[DFT (PBEsol)] TaWMo, (100) film, about 8 Å thick (on the ordered crystal's own axes), with Re for the outermost Mo: mean distance to the nearest neighbour = 2.600 Å, height between the outermost atoms = 6.359 Å, distance from a replaced site to the nearest atom of the rest of the film = 2.523 Å
[DFT (PBE)] HfWTe8(100) slab (P422), t_film = 19.8 Å: mean distance to the nearest neighbour = 2.870 Å, distance between the film's outermost nuclei = 17.41 Å, shortest distance between two atoms = 2.840 Å
[DFT (PBE)] TaW2N3(10-10) slab (P-62c), t_film = 13.0 Å: mean distance to the nearest neighbour = 2.164 Å, distance between the film's outermost nuclei = 11.46 Å, shortest distance between two atoms = 2.090 Å
[DFT (PBEsol)] Nb2CN(11-20) slab (P3m1), t_film = 6.5 Å: mean distance to the nearest neighbour = 1.975 Å, distance between the film's outermost nuclei = 4.941 Å, shortest distance between two atoms = 1.932 Å
[PBE+D3(BJ)] NbS2 (P63/mmc), sheet, 4 layers: mean distance to the nearest neighbour = 2.465 Å, height between the outermost atoms = 20.55 Å, mean spacing of the layers = 5.803 Å
[DFT (PBEsol)] α-MoGe2(001) slab, t_film = 12.8 Å: mean distance to the nearest neighbour = 2.572 Å, distance between the film's outermost nuclei = 11.21 Å, shortest distance between two atoms = 2.518 Å
[DFT (PBE)] WC-type TaC (P-6m2), (11-20) surface, 7.6 Å film: mean distance to the nearest neighbour = 2.154 Å, distance between the film's outermost nuclei = 5.851 Å, shortest distance between two atoms = 2.049 Å
[DFT (PBEsol)] PdNiGe(100) slab (P4/nmm), t_film = 5.4 Å: mean distance to the nearest neighbour = 2.378 Å, distance between the film's outermost nuclei = 3.671 Å, shortest distance between two atoms = 2.325 Å
[DFT (PBEsol)] HfPtSi(110) slab (Pnma), t_film = 5.0 Å: mean distance to the nearest neighbour = 2.485 Å, distance between the film's outermost nuclei = 3.696 Å, shortest distance between two atoms = 2.382 Å
[DFT (PBE)] TiNbSi4 (F222), (110) surface, 4.2 Å film: mean distance to the nearest neighbour = 2.502 Å, distance between the film's outermost nuclei = 2.299 Å, shortest distance between two atoms = 2.458 Å
[DFT-LDA] ordered Mg0.5Zn0.5O(11-20) slab (R3m), t_film = 4.8 Å: mean distance to the nearest neighbour = 1.874 Å, distance between the film's outermost nuclei = 3.229 Å, shortest distance between two atoms = 1.829 Å
[DFT (PBE)] rhombohedral Bi(11-20) slab (R-3m), t_film = 11.5 Å: mean distance to the nearest neighbour = 2.999 Å, distance between the film's outermost nuclei = 8.803 Å, shortest distance between two atoms = 2.922 Å